Simulation summary

compound, space group, theory, result
Pd5LuAs, P4/mmm, r2SCAN meta-GGA, unscreened free-carrier plasma energy ħω_p 3.11 eV; minimum Drude plasma frequency over polarization directions 2.99 eV; LSPR quality factor −ε′/ε″ (λ = 633 nm) 0.07; solar absorptance at zero transmittance 43 %; daylight transmittance of a 10 nm film 19 %; bandwidth of hyperbolic dispersion 0.00 eV
Sc8CO3N3, R-3m, r2SCAN meta-GGA, number of electrons in occupied 2p states per N atom 4.2; occupied N 2p band centre relative to E_F -4.30 eV